Computed values

We ran AM05 on the plutonium platinum silicide PuPt₂Si₂ (#129) (remark: not the ground state) and found that its DOS near EF (about ±0.4 eV) is 1.803 states/eV per atom, its spin polarisation of the electronic states near the Fermi level is 72.21 % and its maximum site-projected spin moment is 5.034 μ_B.
When SrPbZr3O8 (Cm) is calculated with HSE06, the average volume per atom is 15.6 Å3/atom.
When the (100) surface of yttrium copper sulfide YCuS₂ (#62) (13.3 Å thin film) is calculated with HSE06, the conduction band minimum below the vacuum level is 3.35 eV.
We ran BLYP+D3 on the lanthanum copper indium oxide LaCu₂InO₄ (#164) and found that its electron effective mass is 0.42 m_e.
We ran HLE17 on an AsTe₂(11-20) slab (#164) (14.5 Å thin film) and found that its calculated band gap is 0.00 eV.
When a (110) film of Sc2PdCu2 (about 12 Å thick (on the ordered crystal's own axes)) is calculated with PBEsol, the vacuum work function is 3.82 eV.
When Ag_{W} (14-fold site) in beta-W (x_Ag = 3.12%) is calculated with r2SCAN, the DOS near EF (about ±0.4 eV) is 0.426 states/eV per atom.
We ran AM05 on neutral Va_{S} in niobium sulfide Nb₅S₂ (#2) (supercell size: 28 atoms) and found that its DOS near EF (about ±0.4 eV) is 0.745 states/eV per atom.
We ran PBE0 on Zn₆Mn₆Ba₆Se₁₇S (#8) (remark: not the ground state) and found that its calculated widest gap in the density of states around EF is 2.790 eV, its calculated E_gap (HOMO-LUMO) is 2.790 eV and its maximum site-projected spin moment is 4.673 μ_B.
We ran HSE06 on neutral Oᵢ in molybdenum silicide Mo₂Si (#140) (Si-rich case, periodic cell with 24 atoms) (remark: doubtful: it includes the strain energy of another functional's geometry) and found that its defect formation energy is 0.03 eV.
We ran PBEsol on an intermetallic IrRhAl₂(110) slab (#225) (6.3 Å thin film) (remark: doubtful) and found that its DOS near EF (about ±0.2 eV) is 0.469 states/eV per atom.
We ran AM05 on a neutral Na interstitial in O3-NaTiS2 (R-3m) (28-atom cell, from the pure elements) (remark: doubtful: it includes the strain energy of another functional's geometry) and found that its defect formation energy is 1.82 eV.
Experimentally, undoped Mo2RuSe4 (Chevrel phase, R-3) has a band gap of 1.3 eV. We ran TM on Te_{Se} (site 4 of 4) in molybdenum ruthenium selenide Mo₂RuSe₄ (#2) (1 of 16 replaced) and found that its calculated widest gap in the density of states around EF is 0.533 eV and its calculated E_gap (HOMO-LUMO) is 0.533 eV.
When Ru_{Mg} (site 1 of 2) in Mg₂SiO₄ (#164) (1 of 8 replaced) is calculated with PBEsol, the substitution energy E_sub is 6.63 eV.
We ran PBEsol on Zn2SnGeAs4 (I-4) and found that its isotropic shear modulus μ (Hill approximation) is 35.35 GPa, its aggregate Young's modulus Y (VRH) is 89.61 GPa, its elastic modulus C11 is 95.61 GPa, its elastic modulus C12 is 48.30 GPa, its elastic modulus C13 is 48.34 GPa and its elastic modulus C33 is 96.54 GPa.
We ran r2SCAN on a (0001) slab of intermetallic Au₂In₃ (thickness of about 13 Å, with substitution of the outermost In by Sn) and found that its DOS near EF (about ±0.2 eV) is 0.474 states/eV per atom.
When Bi_{Te} (site 1 of 2) in Cd₆SSe₃Te₂ (#6) (1 of 8 replaced) is calculated with r²SCAN+D3(BJ) (remark: doubtful: it includes the strain energy of another functional's geometry), the substitution energy E_sub is 2.11 eV.
When the (100) surface of La5GaSe4 (I4/m) (9.6 Å film) is calculated with r2SCAN, the vacuum work function is 2.50 eV.
When Al₆SbPAs₄ (#8) is calculated with GW (G₀W₀@PBE), the calculated band gap is 1.79 eV.
We ran r2SCAN on Ba5Sr5Mg2 (C2/m) and found that its cell parameter a is 18.54 Å, its lattice constant b is 6.282 Å and its c is 12.60 Å.
When a CdCu₂GeSeTe₃(010) slab (#8) (12.8 Å thin film) is calculated with HSE06, the VBM depth below vacuum is 5.50 eV.
We ran PBEsol+SOC on neutral Va_{H} (site 2 of 2) in LiH₃O₂ (#12) (supercell size: 48 atoms) and found that its total spin moment ms of the cell is 1 μ_B, its maximum site-projected spin moment is 0.502 μ_B and its highest atom-resolved orbital moment mL in absolute value is 0.002 μ_B.
When a CdPb₂SeTe₂(110) slab (#12) (4.2 Å thin film) is calculated with WC (remark: doubtful: it includes the strain energy of another functional's geometry), the surface energy per unit area is 0.34 J m-2.
We ran PBEsol on Pt_{Ag} in intermetallic IrAg₂Zn₈ (#71) (1 of 8 replaced) and found that its substitution energy E_sub is -1.40 eV.
We ran r2SCAN on a Ga₄NP₂Sb(11-20) slab (#156) (3.8 Å thin film) and found that its mean NN distance is 2.169 Å, its z_max − z_min of the slab's atomic positions is 3.097 Å and its shortest interatomic distance d_min is 1.858 Å.
When intermetallic PtAu₂Cu₄ (#139) is calculated with r²SCAN+SOC, the DOS near EF (about ±0.4 eV) is 0.325 states/eV per atom.
We ran r2SCAN on neutral Seᵢ in VWS₃Se (#156) (36-atom cell, chemical potentials of the pure elements) (remark: doubtful: it includes the strain energy of another functional's geometry) and found that its defect formation energy is 2.25 eV.
In experiments on undoped MoNiO4 (C2/m), the optical gap is 2.81 eV (powder, UV-Vis diffuse reflectance). We ran HSE06 on Si_{Ni} (site 2 of 2) in α-MoNiO₄ (1 of 4 replaced) (remark: doubtful) and found that its calculated widest gap in the density of states around EF is 1.859 eV, its calculated E_gap (HOMO-LUMO) is 1.161 eV, its total spin moment ms of the cell is 4 μ_B and its maximum site-projected spin moment is 1.695 μ_B.
When an intermetallic IrCo(10-11) slab (#166) (4.5 Å thin film) is calculated with PBEsol, the magnetic moment is 1.05 μ_B/atom.
When AgCuSiSSe₂ (#4) is calculated with MS0 (remark: doubtful: it includes the strain energy of another functional's geometry), the ΔEf is -0.26 eV/atom.
When Ni_{Si} in Zn₂SiO₄-V (#74) (1 of 4 replaced) is calculated with r2SCAN, the cell parameter a is 5.751 Å, the lattice constant b is 11.59 Å, the c is 8.415 Å, the mean dopant-site bond length (CN = 4) is 1.839 Å and the relative change in mean atomic volume is 1.382 %.
We ran r2SCAN on neutral Va_{In} in titanium indium nitride Ti₃InN₂ (#194) (supercell size: 48 atoms) and found that its mean outward NN displacement Δr around the defect is -0.005 Å and its largest displacement of a host atom is 0.070 Å.